| formula | space group | experiment | method | ΔHf [eV/atom] |
|---|---|---|---|---|
| KN3 | R-3m, No. 166 | KN3 (I4/mcm): formation enthalpy -0.33 kcal/mol | RPA@r²SCAN | 0.00 |
| ordered SnS0.4Se0.6 | I4/mmm, No. 139 | - | PET-MAD-S 1.6 (machine-learned potential) | -0.41 |